Simulation summary

Calculations on Ti on Si's site next to interstitial C in 4H-SiC in P63mc (4H polytype, charge +1, spin 1/2, on the quasi-cubic site of Si, about Cs symmetry, nucleus: Si with 4 C at 1.78 to 1.86 Å, 2.79 Å from the atom with the most spin) with r²SCAN on HSE06 geometries (remark: this charge is never the stable one; the isotropic part lacks core polarization) yield a ²⁹Si isotropic hf coupling (Axx + Ayy + Azz)/3 of -62.2 MHz and an axial spin-dipolar term b of the ²⁹Si A-tensor (A∥ = a_iso + 2b) of -11.5 MHz.
Calculations on a pair made of substitutional Zn and the Co interstitial in diamond cubic elemental silicon in Fd3̄m (charge 0, spin 1/2, about Cs symmetry, nucleus: Si with 4 Si at 2.36 to 2.39 Å and 1 Co at 2.81 Å, 2.81 Å from the atom with the most spin, mean of 2 alike) with PBEsol on HSE06 geometries (remark: the ground state is unsure; may be spin-contaminated; the isotropic part lacks core polarization) yield a ²⁹Si isotropic hf coupling (Axx + Ayy + Azz)/3 of -17.7 MHz and an axial spin-dipolar term b of the ²⁹Si A-tensor (A∥ = a_iso + 2b) of 1.73 MHz.